Calculated properties

[DFT (PBE)] TaC, slab model of the (110) surface, slab thickness of about 8 Å: vacuum work function = 4.13 eV